Calculated properties

Within r2SCAN+rVV10, AuNbI6 in Cc is found to have a volume of 37 Å³ per atom.

La3Pt4Ge4 in P-4m2 was studied in r2SCAN, where its volume equals 21 Å³ per atom.